Simulation summary

LiNbO3-type LiTaO3, under biaxial strain of +3% in the (0001) plane
functional: AK13
calculated direct band gap: 4.234 eV
measured: unstrained LiTaO3 (R3c): smallest direct gap = 4.9 eV (298 K)

KNaLiAs in R3m, on the lattice of KNaLiP
functional: HSE06 hybrid DFT
calculated direct band gap: 0.539 eV

monoclinic Rb4H2O2BrCl in No. 6
functional: HSE06 hybrid DFT
calculated direct band gap: 5.069 eV

tetragonal sodium indium telluride NaInTe2 in No. 122
functional: r2SCANh
calculated direct band gap: 2.290 eV

monoclinic InCl2I in No. 12
functional: CAM-B3LYP
calculated direct band gap: 6.354 eV

triclinic C6H4ClNO2 in No. 1, at p = 3 GPa
functional: r2SCANh
calculated direct band gap: 4.120 eV

monoclinic SnSeS4 in No. 10
functional: HSE06 hybrid DFT
calculated direct band gap: 2.045 eV

rhombohedral potassium iridium sulfide KIrS2 in No. 160, uniaxial strain ∥ [0001]: +3%
functional: MS0
calculated direct band gap: 1.674 eV

tetragonal CaHN in No. 107
functional: HSE06 hybrid DFT
calculated direct band gap: 3.477 eV

monoclinic Cu2GeO3 in No. 9
functional: PBE0
calculated direct band gap: 2.415 eV

Mo3S4SeTe in Cm
functional: HSE06+D3(BJ)
calculated direct band gap: 1.982 eV

SiC in Imm2, -1.6% biaxial strain in the (100) plane
functional: HSE06 hybrid DFT
calculated direct band gap: 2.601 eV
measured: unstrained SiC (3C, F-43m): smallest direct gap = 6.0 eV (298 K)